Computed values

C4H3Cl2NS in P21/c, at 3 GPa by LDA => hole eff. mass (directional harmonic avg.) 1.752 m0
Zn3Pb2S4Se in I-4m2 by r2SCAN (remark: doubtful: the gap is so narrow that the bands may be inverted) => hole eff. mass (directional harmonic avg.) 0.554 m0